{"formula": "an isolated pair of neutral Ti and Cu atoms", "case": "lowest electronic state found, relative to the separate atoms", "xc": "scalar-relativistic ωB97M-V", "remark": "not checked against measurements", "interaction energy ΔE_int at 0.5 Å [eV]": 1115.1, "interaction energy ΔE_int at 0.6 Å [eV]": 576.3, "interaction energy ΔE_int at 0.7 Å [eV]": 320.8, "interaction energy ΔE_int at 0.8 Å [eV]": 190.5, "interaction energy ΔE_int at 0.9 Å [eV]": 117.4, "interaction energy ΔE_int at 1 Å [eV]": 72.92}
{"formula": "bare molybdenum(110)", "case": "bis(ethylbenzene)molybdenum adsorbed on a full inhibitor layer of acetic acid (bound by AcOH → C2H3O* + O* + ½ H2; 3.9 per nm²), less one molecule per cell,, 1.54 nm² of surface per supercell", "xc": "r²SCAN+rVV10", "remark": "the adsorbed precursor is ionized, so this holds only at about one per cell", "shortest hydrogen–oxygen distance, from the molecule to an inhibitor [Å]": 2.16, "z(Mo, precursor) − z(top heavy atom, undisturbed layer) [Å]": 2.0, "q_Bader of the adsorbed molecule [e]": 0.44}
{"formula": "reduced-density amorphous InGaZnO4 (ρ = 5.53 g cm⁻³)", "case": "Zn atom (bonded to 4 O; to 3 O without the defect; 2.54 Å from the defect) at interstitial H (charge -1; as a hydroxyl; nearest metals Zn at 2.5 Å, Zn at 2.5 Å, In at 2.6 Å, Ga at 2.7 Å and Ga at 2.9 Å)", "xc": "r2SCAN", "remark": "not checked against measurements; a learned potential made the glass; metals trap two of the electrons, and in HSE06 such forms are almost never as stable as charge +1; without the cell's charged background, about 0.2 eV higher per unit of positive charge; with the core hole its sign may differ", "initial-state chemical shift of the Zn 1s binding energy from its mean in the defect-free film [eV]": -0.04, "change in the atom's initial-state Zn 1s binding energy on introducing the defect [eV]": -1.09}
{"formula": "NH2/NH-terminated amorphous Si3N4 (4.3 NH2/nm², 4.3 NH/nm²)", "case": "reaction N-H* + HfCp2Cl2 → N-Hf(C5H5)2Cl* + HCl (HfCp2Cl2 = dichlorobis(cyclopentadienyl)hafnium) at a full inhibitor layer of acetylacetone (enol) (bound by Hacac + NH2* → C5H7O2* + NH3; 3.4 per nm²), less one molecule per cell,, A = 1.16 nm², P = 10 Pa", "xc": "transition-state theory on ωB97M-V//r²SCAN+rVV10", "remark": "not checked against measurements; from a constrained structure, not a true saddle; its edge-sharing tetrahedra may be unusually reactive; one patch of a glass that a learned potential made; the products lie above the transition state; the slab has a lower form; with estimated vibrations", "Arrhenius activation energy for reaction from the adsorbed state (250 °C) [eV]": 2.59, "decadic logarithm of the rate coefficient in s⁻¹ for reaction out of the adsorbed state at 250 °C": -13.6, "log10 of the reactive uptake coefficient at 250 °C": -21.6}
{"formula": "hafnon (hafnium silicate)", "xc": "r2SCAN", "maximum phonon frequency (180-site supercell, no LO-TO splitting) [cm⁻¹]": 1117}
{"formula": "amorphous indium-gallium oxide (2:1 In:Ga)", "case": "metal with a share of the trapped electrons at an O vacancy holding one H (charge -1; with two electrons trapped on metals)", "xc": "r2SCAN", "remark": "such values missed their lab check, which had only other elements; a learned potential made the glass; some sites may ionize in a larger cell; most sites are probably less stable than at charge +1", "¹¹⁵In C_Q magnitude (mean of 5 In sites) [MHz]": 304, "¹¹⁵In C_Q magnitude (min. of 5 In sites) [MHz]": 139, "max abs(C_Q) for ¹¹⁵In over 5 sites where that atom is In [MHz]": 435, "1σ width of the distribution of indium-115 quadrupolar coupling (C_Q) magnitudes over 5 In sites [MHz]": 109}
{"formula": "amorphous ZnSnO3 with one added Na atom", "case": "charge state q = +1, electron chemical potential at midgap, average over the cells' most stable sites", "xc": "DD-PBE0 on r²SCAN geometries", "remark": "not checked against measurements; a learned potential made the glass", "incorporation energy relative to an isolated Na atom [eV]": -3.98}
{"formula": "gas-phase reaction As(OEt)3 + H2O → As(OH)(OEt)2 + EtOH", "xc": "ωB97M-V//PBE0-D3(BJ)", "remark": "not checked against measurements", "ΔrH(298 K) [kJ/mol]": 1.0, "Gibbs free energy of reaction at 298 K and 1 bar [kJ/mol]": -7, "Gibbs free energy of reaction at 500 K and 1 bar [kJ/mol]": -15, "Gibbs free energy of reaction at 700 K and 1 bar [kJ/mol]": -23}
{"formula": "crystalline germanium (Fd-3m) with 8.1×10²⁰ cm⁻³ of tin impurities occupying 1.85% of the lattice sites", "case": "ordered neutral dopants, r2SCAN lattice parameters of the pristine host, site symmetry -43m", "xc": "r2SCAN", "remark": "not checked against measurements", "mean NN distance d_NN of Sn [Å]": 2.573, "Sn displacement from the substitutional site [Å]": 0.00, "average first-shell distance around the replaced atom in the undoped lattice [Å]": 2.458}
{"formula": "a-SiO2 (4.1 OH/nm²)", "case": "C atom (in C5H13O2Si; bonded to 2 H, C and Si) of the adsorbed product of the step O-H* + Si(nPr)(OMe)3 → O-Si(nPr)(OMe)2* + MeOH, θ = 0.69 nm⁻²", "xc": "HSE06 ΔSCF on r²SCAN+rVV10 geometries", "remark": "its lab check passed, but had no case like this; one small patch, and a learned potential made the glass; the surface is metastable, as it has a lower form; the product may have lower forms", "E_B(C 1s) (adsorbate-free surface E_vac = 0, calibrated to one experimental line) [eV]": 290.44}
{"formula": "alumina", "sg": "R-3c, no. 167", "case": "corundum-type, uniaxial strain ⊥ (0001), laterally clamped", "xc": "r2SCAN", "true tensile stress σ at ε = 1.2% [GPa]": 5.98, "true tensile stress σ at ε = 3% [GPa]": 14.5, "true tensile stress σ at ε = 6% [GPa]": 27.7, "true tensile stress σ at ε = 9% [GPa]": 39.6, "true tensile stress σ at ε = 12% [GPa]": 50.2}
{"formula": "hydroxylated (-111) surface of monoclinic HfO2 with 2.3 terminal and 2.3 bridging OH groups per nm²", "case": "surface Hf atom (bonded to 6 O, and to N of the adsorbate; 1.8 Å below the adsorbate-free surface's top heavy atom; one of 2 alike) beside the adsorbed product of the step O-H* + Mo(NtBu)2(NMe2)2 → O-Mo(NtBu)2(NMe2)* + HNMe2, θ = 0.76 nm⁻²", "xc": "r²SCAN ΔSCF on r²SCAN+rVV10 geometries", "remark": "its lab check passed, but had no case like this; the product may have lower forms; less sure for a transition metal in a compound", "Hf 4f7/2 CLS relative to the substrate component [eV]": 0.02, "Hf 4f7/2 core-level shift excluding final-state screening, relative to the same line of the substrate [eV]": 0.05, "relaxation contribution to the Hf 4f7/2 chemical shift with respect to the substrate peak [eV]": -0.03}